r2SCAN+rVV10 gives K2AgIrCl6 [P-3m1] a net spin moment of 0.00 μB/atom.

DFT (PBE) gives TiRuSi [Ima2] a calculated band gap of 0.00 eV.